Computed values

RPBE predicts that the (110) surface of LiPdCu [P4mm] (remark: relaxed again to a volume 8% larger than its try's) has a RPBE-calculated adsorption energy E_ads for OH of -0.68 eV. RPBE predicts that a (110) slab of L21 Ni₂TiSn has a RPBE-calculated adsorption energy E_ads for OH of -1.11 eV, a RPBE ΔE_ads(*Cl) of -1.86 eV and an E_ads(Cl) − E_ads(OH) (RPBE) of -0.744 eV. RPBE predicts that Hf₂Ta₂Al₃ [P6/mmm] (remark: −1.79 eV and −1.93 eV on other faces) has a RPBE-calculated adsorption energy E_ads for OH of -1.683 eV. RPBE predicts that the (001) surface of Ni3Sn [Pmmn] has a RPBE-calculated adsorption energy E_ads for OH of 0.49 eV, a RPBE ΔE_ads(*Cl) of -0.51 eV and an E_ads(Cl) − E_ads(OH) (RPBE) of -0.99 eV. RPBE gives the (010) surface of TaNb2C2 [Immm] (slab: large) a RPBE-calculated adsorption energy E_ads for OH of -1.646 eV. RPBE gives a (001) slab of Ti₂Pd₂Pt [Cmcm] (slab: large) a RPBE-calculated adsorption energy E_ads for OH of -1.62 eV. RPBE gives CuSn₂Sb₃ [Cc] (remark: relaxed again to a volume 9% larger than its try's) a RPBE-calculated adsorption energy E_ads for OH of -0.05 eV. RPBE predicts that TaRuSi [Ima2] (slab: large) has a RPBE-calculated adsorption energy E_ads for OH of -1.458 eV.